Computed values

| formula | space group | case | theory | N(E) within ~0.4 eV of EF [states/eV per atom] |
|---|---|---|---|---|
| L12 TaCo3 | Pm-3m | Hf substituting for Co, 1 in 24 | DFT-PBEsol | 1.024 |
| Zr6BiSb | Pm-3 | neutral Bi interstitial, 32-atom cell | DFT (LDA) | 1.079 |
| La5Pb3S | P63/mcm | - | DFT (r2SCAN) | 0.619 |
| La3Ir7Pt2 | C2/m | Ce-for-La substitution (CeLa) (16-fold site), 1 in 9 | DFT-PBEsol | 0.832 |